First-principles data

With r²SCAN+SOC, we obtain for CuTi<sub>6</sub>Te<sub>2</sub> (10-10) in P-62m (6.1 Å film) an electronic DOS in a window of about ±0.2 eV centered on the Fermi energy of 1.538 states/eV per atom. Calculations on V2MoPd in P4/mmm with r²SCAN+SOC yield an electronic DOS in a window of about ±0.2 eV centered on the Fermi energy of 1.127 states/eV per atom and an average electron speed at the Fermi level of 2.837 10⁵ m/s.